Mo2 Si4 Ti1 Zr1 [Pmm2] (+2% [001] uniaxial strain) was studied in LDA (VWN), where its D(E) averaged from about 0.2 eV below to about 0.2 eV above EF equals 0.651 states/eV per atom.
VRh2Sn [I4/mmm] (-0.5% biaxial strain in the (001) plane) was studied in DFT-PBEsol, where its D(E) averaged from about 0.2 eV below to about 0.2 eV above EF equals 0.814 states/eV per atom, its mean Fermi velocity ⟨vF⟩ equals 2.231 10⁵ m/s, its spin polarization around the Fermi energy equals 71.31 %, its maximum atom-resolved spin moment equals 1.020 μB, its strain energy per atom equals 0.713 meV per atom and its ⟨σ∥⟩ (tension positive) equals -1.468 GPa.
AlNb2 [P63/mmc] was studied in r2SCAN+rVV10, where its D(E) averaged from about 0.2 eV below to about 0.2 eV above EF equals 0.672 states/eV per atom.
F1 N1 Nb1 [Cmmm] was studied in DFT-r2SCAN, where its D(E) averaged from about 0.2 eV below to about 0.2 eV above EF equals 0.469 states/eV per atom.
Cu2 In3 [C2/m] was studied in PBEsol+D3(BJ), where its D(E) averaged from about 0.2 eV below to about 0.2 eV above EF equals 0.368 states/eV per atom.
Ni1 Si2 [I4/mmm] was studied in DFT-PBEsol, where its D(E) averaged from about 0.2 eV below to about 0.2 eV above EF equals 0.540 states/eV per atom, its mean Fermi velocity ⟨vF⟩ equals 6.300 10⁵ m/s and its energy relative to the fluorite phase equals 373.8 meV per atom.
S3 Se1 Sn1 V1 [P3m1] (uniaxial [1-100] strain of -3.6%, laterally clamped) was studied in PBE+D3(BJ) (remark: doubtful), where its D(E) averaged from about 0.2 eV below to about 0.2 eV above EF equals 0.319 states/eV per atom and its spin polarization around the Fermi energy equals 71.74 %.
rocksalt VC (at a pressure of 20 GPa) was studied in DFT (LDA), where its D(E) averaged from about 0.2 eV below to about 0.2 eV above EF equals 0.493 states/eV per atom and its mean Fermi velocity ⟨vF⟩ equals 5.158 10⁵ m/s.
Within DFT-PBE, Co3 Ni3 Pd2 [Pm] (under biaxial strain of -1% in the (001) plane) is found to have a D(E) averaged from about 0.2 eV below to about 0.2 eV above EF of 1.274 states/eV per atom, a spin polarization around the Fermi energy of -77.31 %, a maximum atom-resolved spin moment of 1.848 μB, a strain energy per atom of 2.885 meV per atom and a ⟨σ∥⟩ (tension positive) of -3.700 GPa.
Within DFT-PBE, Cd1 Sb2 Si1 [P4/mmm] is found to have a D(E) averaged from about 0.2 eV below to about 0.2 eV above EF of 0.460 states/eV per atom.
Within DFT-PBEsol, In1 Sb1 Se1 Te1 [Ima2] is found to have a D(E) averaged from about 0.2 eV below to about 0.2 eV above EF of 0.376 states/eV per atom.
Se5 Ta1 V1 [I4mm] (at a pressure of 2 GPa) was studied in DFT-PBEsol, where its D(E) averaged from about 0.2 eV below to about 0.2 eV above EF equals 0.634 states/eV per atom.
Within DFT-r2SCAN, Ag2 Cd1 Sc1 [Fm-3m] is found to have a D(E) averaged from about 0.2 eV below to about 0.2 eV above EF of 0.604 states/eV per atom and a mean Fermi velocity ⟨vF⟩ of 5.438 10⁵ m/s.
Within DFT-PBE, C1 Ge3 [C2/m] is found to have a D(E) averaged from about 0.2 eV below to about 0.2 eV above EF of 0.318 states/eV per atom.
Within DFT-PBE, Mo1 N2 W1 [P-3m1] (under biaxial strain of +1% in the (0001) plane) is found to have a D(E) averaged from about 0.2 eV below to about 0.2 eV above EF of 0.448 states/eV per atom, a mean Fermi velocity ⟨vF⟩ of 7.135 10⁵ m/s, a strain energy per atom of 3.637 meV per atom and a ⟨σ∥⟩ (tension positive) of 6.272 GPa.
Within DFT-PBE, C1 Ge1 Si4 [P3m1] is found to have a D(E) averaged from about 0.2 eV below to about 0.2 eV above EF of 0.049 states/eV per atom.
Co1 Ru1 Si2 [P4/mmm] was studied in DFT-r2SCAN, where its D(E) averaged from about 0.2 eV below to about 0.2 eV above EF equals 0.410 states/eV per atom and its mean Fermi velocity ⟨vF⟩ equals 4.113 10⁵ m/s.
Within DFT-PBE, H1 V2 [C2/m] (under biaxial strain of +1% in the (001) plane) is found to have a D(E) averaged from about 0.2 eV below to about 0.2 eV above EF of 0.728 states/eV per atom, a mean Fermi velocity ⟨vF⟩ of 3.360 10⁵ m/s, a strain energy per atom of 1.610 meV per atom and a ⟨σ∥⟩ (tension positive) of 2.743 GPa.
Within DFT-PBEsol, Bi1 Cu1 Se2 [R3m] is found to have a D(E) averaged from about 0.2 eV below to about 0.2 eV above EF of 0.421 states/eV per atom and a mean Fermi velocity ⟨vF⟩ of 4.246 10⁵ m/s.
Within WC, Hf1 Mo1 Se5 [I4mm] (at a pressure of 1 GPa) is found to have a D(E) averaged from about 0.2 eV below to about 0.2 eV above EF of 0.607 states/eV per atom.
Within DFT-PBE, Cd1 Hg6 Li1 [P4/mmm] is found to have a D(E) averaged from about 0.2 eV below to about 0.2 eV above EF of 0.311 states/eV per atom.
ZrSi2 [Cmcm] (-1% biaxial strain in the (001) plane) was studied in DFT-PBEsol, where its D(E) averaged from about 0.2 eV below to about 0.2 eV above EF equals 0.209 states/eV per atom, its strain energy per atom equals 2.653 meV per atom and its ⟨σ∥⟩ (tension positive) equals -2.656 GPa.
Within DFT-PBE, ThCr2Si2-type LaCo2Si2 [I4/mmm] is found to have a D(E) averaged from about 0.2 eV below to about 0.2 eV above EF of 0.798 states/eV per atom, a Drude ħω_p (rms average over x, y and z) of 3.886 eV, an intraband plasma energy for polarisation parallel to the basal plane of 3.184 eV, a c-axis Drude plasma frequency of 5.003 eV, a direction-averaged ρλ of 13.53 10⁻¹⁶ Ω m² and a basal-plane ρλ of 17.82 10⁻¹⁶ Ω m².
Within DFT-PBE, Ni1 Pd4 Pt1 Si3 [Pm] is found to have a D(E) averaged from about 0.2 eV below to about 0.2 eV above EF of 0.244 states/eV per atom.